Calculated properties

formula; space group; system; method; remark; result
CdZnSi2SbP3; P1; -; DFT-PBEsol; -; lowest optical-branch frequency at the BZ center (negative for an imaginary mode) 64.53 cm⁻¹
HfVS2Te2; P-3m1; with the lattice vectors of HfSnS2Te2; rVV10; -; "mean density of states in a window of roughly ±0.2 eV centred on E_F 0.805 states/eV per atom; spin polarization ratio near the Fermi energy 78.72 %; largest local spin magnetic moment μ_spin 1.522 μ_B"
Mg3Ir2RhSn3; P-62m; on the lattice of Mg3Ir2RhGa3; DFT (LDA); -; mean density of states in a window of roughly ±0.2 eV centred on E_F 0.373 states/eV per atom
In2GaP2As; C2; -; DFT (r2SCAN); -; "hole eff. mass (directional harmonic avg.) 0.160 m0; maximum zone-centre vibrational frequency of the computational cell 344.0 cm⁻¹; ΔH_mix relative to Ga3P2As (C222) and In3P2As (C222) 13.72 meV per atom"
Ga3AlP2Sb2; Cmm2; ε_[001] = +3%, uniaxial; SevenNet-0 (machine-learned potential); -; "strain energy per atom 3.623 meV per atom; uniaxial tensile stress (negative in compression) 1.593 GPa"
CaSnN2; I-42d; -; DFT-PBEsol; without LO-TO splitting; top zone-centre optical mode 646 cm⁻¹
SrMg2Pb2; I4/mmm; -; PET-MAD-S 1.6 (machine-learned potential); -; "c44 3.61 GPa; Poisson's ratio (Voigt–Reuss–Hill average) 0.421; longitudinal wave velocity of the polycrystalline aggregate 2.628 km s⁻¹; isotropic aggregate V_S 0.973 km s⁻¹; θ_D from elastic constants 104.8 K"
Fe3Ni3Sb2As; P-6; -; SevenNet-0 (machine-learned potential); not the ground state; enthalpy of formation -0.03 eV/atom
YTi3; P63/mmc; -; optB88-vdW; -; volume per atom 20.4 A^3/atom
TaCuAl; P-62m; -; DFT-PBEsol; -; lowest optical-branch frequency at the BZ center (negative for an imaginary mode) 91.97 cm⁻¹
Ca4MgTe5; Immm; biaxial ε_∥ = +1%, (001) plane; DFT (r2SCAN); -; "strain energy per atom 1.622 meV per atom; average of the two in-plane principal stresses (tension taken as positive) 0.820 GPa"
MgY2ScP; P4/mmm; -; SevenNet-0 (machine-learned potential); -; enthalpy of formation -0.58 eV/atom
GaBrI2; Cm; -; HSE06+D3; without LO-TO splitting; top zone-centre optical mode 303 cm⁻¹
SrMg2Y; Fm-3m; -; DFT (r2SCAN); -; conduction-electron mean free path at 300 K 5.408 nm
GeBi2Se4; R-3m; under 1.5 GPa; DFT (LDA); without LO-TO splitting; top zone-centre optical mode 190 cm⁻¹
Zr5Ga; P4/mmm; -; DFT (r2SCAN); -; enthalpy of formation -0.16 eV/atom
LaSc4; I4/mmm; uniaxial strain ∥ [001]: +2.4%, transverse dimensions constant; SevenNet-l3i5 (machine-learned potential); without LO-TO splitting; top zone-centre optical mode 162 cm⁻¹
AgCuZnSiSe4; I-4; -; hybrid DFT (HSE06); -; volume per atom 22.9 A^3/atom
HfVPt2; Imma; -; r2SCAN+SOC; -; volume per atom 16.4 A^3/atom
W2Se3Te; P3m1; -1.5% biaxial strain in the (0001) plane; r2SCAN+rVV10; -; "strain energy per atom 6.906 meV per atom; average of the two in-plane principal stresses (tension taken as positive) -3.464 GPa"
Sr2NiCuSb2; P-6m2; biaxial ε_∥ = -2.4%, (0001) plane; r2SCAN+rVV10; -; "mean density of states in a window of roughly ±0.2 eV centred on E_F 0.384 states/eV per atom; strain energy per atom 15.53 meV per atom; average of the two in-plane principal stresses (tension taken as positive) -4.380 GPa"
NiN; F-43m; -; r2SCAN+rVV10; -; volume per atom 9.8 A^3/atom
IrIn2; I4/mcm; -; hybrid DFT (HSE06); -; lowest optical-branch frequency at the BZ center (negative for an imaginary mode) 59.71 cm⁻¹
ZrCo5; F-43m; -; hybrid DFT (HSE06); -; calculated energy band gap 0.00 eV